Formula; Case; Method; Remark; Quadrupolar coupling constant C_Q of ¹¹⁵In [MHz]; Local spin population from Voronoi analysis [electrons]
bixbyite In2O3; F–Zr complex (F_{i}–Zr_{In}), charge +1, spin 1/2, on the In site with 6 O at a mean 2.19 Å, about C1 symmetry, nucleus: In with 6 O at 2.11 to 2.33 Å, 2.33 Å from the atom with the most spin; DD-PBE0 on HSE06 geometries; a lower, rearranged state exists; 141; -0.003